Computed values

glassy B-Al-Si-O-N (cation ratio B:Al:Si = 47:33:20, N/(N+O) = 0.45); r2SCAN+rVV10 (remark: a learned potential made the glass); mean Born effective charge of aluminum: 2.76 e; mean Born effective charge of boron: 2.04 e; mean Born effective charge of nitrogen: -2.07 e; mean Born effective charge of oxygen: -1.80 e; mean Born effective charge of silicon: 3.20 e